Computed values

When gaseous Mo(tBu)Cl5 (name: (tert-butyl)pentachloromolybdenum) is calculated with binary-encounter-Bethe (BEB) theory on Hartree-Fock orbitals with an ωB97M-V threshold (remark: not checked against measurements; Hartree-Fock's electronic state may differ from DFT's), the total ionisation cross section σ_ion for 70 eV electrons is 29.3 Å², the total ionisation cross section σ_ion for 100 eV electrons is 28.5 Å², the total ionisation cross section σ_ion for 200 eV electrons is 22.4 Å², the total ionisation cross section σ_ion for 500 eV electrons is 13.1 Å² and the total ionisation cross section σ_ion for 1000 eV electrons is 7.89 Å². When the reaction OH(surface) + 1/2 F2(g) → F(surface) + 1/2 O2(g) + 1/2 H2(g) on α-cristobalite SiO2(101) with 4.9 single silanols per nm², after replacing 2.5 OH per nm² by F (1.63 nm² cell) is calculated with HSE06//r2SCAN+rVV10 (remark: not checked against measurements), the mean reaction energy between zero coverage and this coverage is -0.67 eV. When bcc Mo Σ5 (210)[001] symmetrical tilt grain boundary with B impurity (solute coverage of one atom per 0.89 nm²) is calculated with r2SCAN meta-GGA (remark: only its sign was checked against measurements), the Rice-Wang embrittlement energy per solute atom, signed negative for embrittlers and positive for cohesion enhancers, solute at its lowest-energy site on either fracture surface is 0.21 eV and the W_sep(segregated) − W_sep(clean), solute at the lowest-energy site on either fracture surface is 0.04 J m-2. When a hydroxyl's H at interstitial H (charge +1) in a-InGaZnO₄ (cooling rate 3 K/ps) is calculated with LAK on r2SCAN geometries (remark: such values missed their lab check, which had only other elements; a learned potential made the glass; some sites include a lasting rearrangement of the glass), the size of the quadrupole coupling C_Q of ²H (mean over the 3 sites where its O is bonded to 1 In, 1 Ga and 1 Zn) is 0.235 MHz, the average absolute value of C_Q(²H) across the 3 O–H sites whose O has 1 In and 1 Zn bonded neighbors is 0.241 MHz and the average absolute value of C_Q(²H) across the 4 O–H sites whose O has 1 In and 2 Zn bonded neighbors is 0.218 MHz. When tetragonal (P42/nmc) HfO₂ co-doped with Gd on 12.5% and Ge on 6.25% of the cation sites, with compensating vacancies on 3.12% of the O sites (zero stress, one Hf₂₆Gd₄Ge₂O₆₂ special quasirandom structure (SQS)) is calculated with DFT (PBEsol) (remark: not checked against measurements; the tetragonal cell is distorted, and is tetragonal only on average; 4f levels left out), the calculated energy band gap (counting any defect levels) is 4.2 eV. We ran ωB97M-V/SMD//B3LYP-D4 with 12 explicit outer waters on [SnF₂(H₂O)]⁰(aq) (singlet trigonal-pyramidal species) and found that its total IAO charge on the outer water molecules is 0.04 e. We ran scalar-relativistic r2SCAN on a neutral Cr atom interacting with a neutral La atom in vacuum (spin-polarized (unrestricted), lowest state found) and found that its expectation value of the total spin-squared operator S² at r = 0.7 Å is 0.76, its expectation value of the total spin-squared operator S² at r = 0.8 Å is 0.76, its expectation value of the total spin-squared operator S² at r = 0.9 Å is 0.75, its expectation value of the total spin-squared operator S² at r = 1 Å is 0.75, its expectation value of the total spin-squared operator S² at r = 1.1 Å is 0.76 and its expectation value of the total spin-squared operator S² at r = 1.2 Å is 0.75. We ran RPBE//rev-vdW-DF2 on the dissociation of SiHOH* into SiOH* and H* on Si-terminated hexagonal MoSi₂(101̄1) (remark: the saddle has no imaginary mode on a rigid slab) and found that its activation energy from the adsorbed reactant is 0.13 eV. We ran LAK with a full core hole on r2SCAN geometries on the mean spectrum of 8 random O atoms in amorphous In-Ga-Zn oxide (In:Ga:Zn = 4:2:3) (defect-free, quenched sample 1, 1 eV broadening, energy scale calibrated to ZnO's measured peak) (remark: not checked against measurements; a learned potential made the glass) and found that its absolute height of the 1st of 2 peaks in the oxygen K-edge absorption spectrum is 0.92 Mb and its O K-edge XAS peak cross-section (peak 2 of 2) is 0.67 Mb. When an isolated pair of neutral N and Sc atoms (lowest electronic state found, the interaction energy over the bare nuclei's repulsion) is calculated with scalar-relativistic r2SCAN (remark: not checked against measurements; the basis may hold a barely bound electron too tightly), the screening function χ at an internuclear separation of 0.5 Å is 0.0912. When V_Si–V_Si in Si (N↑ − N↓ equivalent to 1 μB at q = -1 and 0 μB at q = -2) is calculated with DD-r2SCAN (remark: the spin is unsure; may be a broken-symmetry spin state), the ΔQ in the one-dimensional configuration coordinate diagram (-1/-2) is 3.04 amu^½ Å and the largest shift in atomic position between the relaxed -1 and -2 charge states is 0.25 angstrom. When the reaction C4H10O3P* + H2 → BuPO3H2 + H* at a full inhibitor layer of butylphosphonic acid (bound by BuPO3H2 + OH* → PC4H10O3* + H2O; 3.3 per nm²) on amorphous HfO₂ with 6.7 OH/nm² (surface cell area 1.19 nm², p = 10 Pa) is calculated with transition-state theory on r2SCAN+rVV10 (remark: this method missed its lab check on layers' densities and losses; one patch of a glass that a learned potential made), the Arrhenius activation energy referenced to the adsorbed state at 250 °C is 1.87 eV, the log10 of the frequency factor for reaction of the adsorbed molecule in s⁻¹ at 250 °C is 8.5, the decadic logarithm of the rate coefficient in s⁻¹ for reaction out of the adsorbed state at 250 °C is -9.5 and the log10 of the probability of reaction per gas-surface collision at 250 °C is -31.3. When an O atom (bonded to H and C) of gaseous isopropanol (iPrOH) (in the isolated-molecule limit) is calculated with RPBE ΔSCF on r2SCAN+rVV10 geometries, the O 1s binding energy (referenced to the vacuum level, calibrated to one measured line) is 538.46 eV and the O 1s XPS peak shift in binding energy, referenced to O with 2 bonded H neighbours in H₂O vapour is -1.44 eV. When the point defect Nb_Al in alpha-Al₂O₃ (#167) (charge state +2, free-carrier scattering neglected, defect concentration 1 × 10²⁰ cm⁻³, directionally averaged) is calculated with r2SCAN + T-matrix and Boltzmann transport (remark: this method missed its lab check on dopants that give free carriers; the defect's scattering is probably a little low; may not be converged in the phonon mesh), the lattice thermal conductivity (T = 300 K, boundary mean free path Λb = 20 nm) is 10.6 W/m-K, the lattice thermal conductivity (T = 300 K, boundary mean free path Λb = 100 nm) is 16.1 W/m-K and the lattice thermal conductivity (T = 300 K, boundary mean free path Λb = 1000 nm) is 23.1 W/m-K. When N(CH₃)₂(ads) on TiSi₂(111) (C54 phase, Si termination) with a precoverage of 8.8 Si/nm² (periodic surface cell of 1.82 square nanometres) is calculated with rev-vdW-DF2 (remark: the surface itself rearranges; the search may have missed a lower arrangement of the layer), the shortest adsorbate-to-substrate N–Si bond distance is 1.92 angstrom, the d_C–H of the adsorbed species is 1.10 angstrom and the d_C–N of the adsorbed species is 1.48 angstrom. We ran PBE0-D3(BJ) on gaseous [B(NEtMe)3]2 (remark: a species has a lower, rearranged form) and found that its molecular dipole moment is 0.05 D, its energy of the highest occupied molecular orbital is -5.74 eV, its calculated E_LUMO − E_HOMO is 5.46 eV, its E_ZPVE is 1785.6 kJ/mol, its absolute entropy at 298 K (standard state) is 891 J/(mol K) and its harmonic wavenumber of the strongest infrared band is 1533 cm^-1.